Simulation summary

Compound & Space group & Functional & Volume [Å³ per atom] \\
\hline
AuS₂I & P1̄ & r2SCAN+D4 & 27.9 \\
ScV6Ge6 & P6/mmm & r2SCAN & 15.0 \\
Cu2NiO4 & P-1 & r2SCAN+U & 10.2 \\
AgMn(SO₄)₂ & P1̄ & r2SCAN+U & 12.6 \\